At the DFT (PBEsol) level, Mg4Ag3 (R-3) (remark: doubtful) shows an average DOS within approximately ±0.4 eV of the Fermi level of 0.319 states/eV per atom.
At the HSE06 hybrid DFT level, IrMgSrO<sub>6</sub> (No. 149) shows an average DOS within approximately ±0.4 eV of the Fermi level of 0.347 states/eV per atom.